First-principles data

gas-phase reaction Pb(OEt)4 → PbH(OEt)3 + MeCHO; PBE0-D3(BJ); absolute value of the TS imaginary frequency 832 cm^-1; d(C-H) of the breaking bond in the transition state 1.444 angstrom; d(Pb-O) of the breaking bond in the transition state 2.451 angstrom; Pb···H separation in the TS structure for the nascent bond 1.966 angstrom
gas-phase reaction Be(OiPr)2 → BeH(OiPr) + Me2CO; PBE0-D3(BJ); absolute value of the TS imaginary frequency 227 cm^-1; d(C-H) of the breaking bond in the transition state 2.228 angstrom; d(Be-O) of the breaking bond in the transition state 1.681 angstrom; Be···H separation in the TS structure for the nascent bond 1.397 angstrom
gas-phase reaction TiCl3(NMe2) → TiHCl3 + MeN=CH2; PBE0-D3(BJ); absolute value of the TS imaginary frequency 278 cm^-1; d(C-H) of the breaking bond in the transition state 2.021 angstrom; d(Ti-N) of the breaking bond in the transition state 2.221 angstrom; Ti···H separation in the TS structure for the nascent bond 1.708 angstrom
gas-phase reaction Mo(iPr-amd)3 + NH3 → Mo(NH2)(iPr-amd)2 + HiPr-amd, iPr-amd: N,N'-diisopropylacetamidinato; PBE0-D3(BJ); absolute value of the TS imaginary frequency 893 cm^-1; d(N-H) of the breaking bond in the transition state 1.298 angstrom; d(Mo-N) of the breaking bond in the transition state 3.350 angstrom; N···H separation in the TS structure for the nascent bond 1.243 angstrom; Mo···N separation in the TS structure for the nascent bond 2.148 angstrom
gas-phase reaction Ir(MeCp)(chd) + HF → IrF(chd) + MeCpH, chd: 1,3-cyclohexadiene; PBE0-D3(BJ); absolute value of the TS imaginary frequency 905 cm^-1; d(F-H) of the breaking bond in the transition state 1.192 angstrom; d(Ir-C) of the breaking bond in the transition state 3.009 angstrom; C···H separation in the TS structure for the nascent bond 1.338 angstrom; Ir···F separation in the TS structure for the nascent bond 2.145 angstrom
gas-phase reaction Sn(iPr)(NMe2)3 → SnH(NMe2)3 + propene; PBE0-D3(BJ); absolute value of the TS imaginary frequency 876 cm^-1; d(C-H) of the breaking bond in the transition state 1.770 angstrom; d(Sn-C) of the breaking bond in the transition state 2.405 angstrom; Sn···H separation in the TS structure for the nascent bond 1.916 angstrom
gas-phase reaction Ta(NEtMe)5 → Ta(NHMe)(NEtMe)4 + C2H4; PBE0-D3(BJ); absolute value of the TS imaginary frequency 721 cm^-1; d(C-H) of the breaking bond in the transition state 1.718 angstrom; d(N-C) of the breaking bond in the transition state 1.546 angstrom; N···H separation in the TS structure for the nascent bond 1.131 angstrom
gas-phase reaction ZnH(tBu) → ZnH2 + Me2C=CH2; PBE0-D3(BJ); absolute value of the TS imaginary frequency 925 cm^-1; d(C-H) of the breaking bond in the transition state 1.633 angstrom; d(Zn-C) of the breaking bond in the transition state 2.087 angstrom; Zn···H separation in the TS structure for the nascent bond 1.668 angstrom
gas-phase reaction SbH2Me → SbH + CH4; PBE0-D3(BJ); absolute value of the TS imaginary frequency 1202 cm^-1; d(Sb-H) of the breaking bond in the transition state 1.770 angstrom; d(Sb-C) of the breaking bond in the transition state 2.427 angstrom; C···H separation in the TS structure for the nascent bond 1.463 angstrom
gas-phase reaction Se(NEt2)2 → SeH(NEt2) + EtN=CHMe; PBE0-D3(BJ); absolute value of the TS imaginary frequency 376 cm^-1; d(C-H) of the breaking bond in the transition state 1.304 angstrom; d(Se-N) of the breaking bond in the transition state 2.462 angstrom; Se···H separation in the TS structure for the nascent bond 1.789 angstrom
the gas-phase reaction Mg(OEt)2 → Mg(OH)(OEt) + C2H4; PBE0-D3(BJ); absolute value of the TS imaginary frequency 1295 cm^-1; d(C-H) of the breaking bond in the transition state 1.627 angstrom; d(O-C) of the breaking bond in the transition state 1.599 angstrom; O···H separation in the TS structure for the nascent bond 1.103 angstrom
gas-phase reaction Li(iPr-amd) + H2O → Li(OH) + HiPr-amd, iPr-amd: N,N'-diisopropylacetamidinato; PBE0-D3(BJ); absolute value of the TS imaginary frequency 137 cm^-1; d(O-H) of the breaking bond in the transition state 1.051 angstrom; d(Li-N) of the breaking bond in the transition state 2.349 angstrom; N···H separation in the TS structure for the nascent bond 1.556 angstrom; Li···O separation in the TS structure for the nascent bond 1.851 angstrom
gas-phase reaction GeH3Me → GeH2 + CH4; PBE0-D3(BJ); absolute value of the TS imaginary frequency 1206 cm^-1; d(Ge-H) of the breaking bond in the transition state 1.540 angstrom; d(Ge-C) of the breaking bond in the transition state 2.308 angstrom; C···H separation in the TS structure for the nascent bond 1.632 angstrom
the gas-phase reaction GeH3(OMe) → GeH2 + MeOH; PBE0-D3(BJ); absolute value of the TS imaginary frequency 1469 cm^-1; d(Ge-H) of the breaking bond in the transition state 1.611 angstrom; d(Ge-O) of the breaking bond in the transition state 2.000 angstrom; O···H separation in the TS structure for the nascent bond 1.379 angstrom
gas-phase reaction SiH2(NEt2)2 + HF → SiHF(NEt2)2 + H2; PBE0-D3(BJ); absolute value of the TS imaginary frequency 821 cm^-1; d(F-H) of the breaking bond in the transition state 1.114 angstrom; d(Si-H) of the breaking bond in the transition state 1.687 angstrom; H···H separation in the TS geometry for the nascent bond 1.048 angstrom; Si···F separation in the TS structure for the nascent bond 2.020 angstrom
gas-phase reaction ZnCl(NEt2) → ZnHCl + EtN=CHMe; PBE0-D3(BJ); absolute value of the TS imaginary frequency 752 cm^-1; d(C-H) of the breaking bond in the transition state 1.610 angstrom; d(Zn-N) of the breaking bond in the transition state 1.998 angstrom; Zn···H separation in the TS structure for the nascent bond 1.692 angstrom